Calculations on the etch step H(g) → H (on the site's neighbour Si), with none of the surface's bonds parted (the first reaction of H• near the Si-Si back bond of (*O)(*Si)(*SiH)SiH; O inserted in one of its back bonds) on dimerized Si(100)-(2×1) with one terminal Si-H bond per dimer atom (1.18 nm² cell) with HSE06-D3(BJ)//r2SCAN+rVV10 (remark: its k-points omit Γ, so the gap may be too wide) yield a calculated gap of the thin slab with its surface states (before the step) of 2.29 eV, a highest occupied level of the slab (before the step, relative to vacuum) of -5.59 eV, a lowest unoccupied level of the slab (before the step, relative to vacuum) of -3.31 eV and a calculated gap of the thin slab with its surface states (with the products adsorbed) of 0.88 eV. With HSE06-D3(BJ)//r2SCAN+rVV10, we obtain for the etch step (*O)3Si(CH3) + HF(g) → (*O)2SiF(CH3) + *OH (HF breaking the Si-O back bond) on (101)-oriented α-cristobalite SiO2 with 4.9 single surface silanol groups per square nanometer (1.63 nm² cell) a calculated gap of the thin slab with its surface states (before the step) of 7.56 eV, a highest occupied level of the slab (before the step, relative to vacuum) of -8.83 eV, a lowest unoccupied level of the slab (before the step, relative to vacuum) of -1.27 eV, a calculated gap of the thin slab with its surface states (at the transition state) of 7.09 eV and a calculated gap of the thin slab with its surface states (with the products adsorbed) of 7.43 eV. Calculations on the etch step (*N)2(*NH)SiF + H2O(g) → (*N)(*NH)SiF(OH) + *NH (H2O breaking the Si-N back bond (to *N)) on β-Si3N4(0001) with OH and NH coverages of 6.0 and 6.0 nm⁻² (1.50 nm² cell) with HSE06-D3(BJ)//r2SCAN+rVV10 (remark: one edge is a state of the slab's back; the saddle covers only a later part of the step; the saddle may be that of another motion; the surface is metastable, as it has a lower form) yield a calculated gap of the thin slab with its surface states (at the transition state) of 5.02 eV.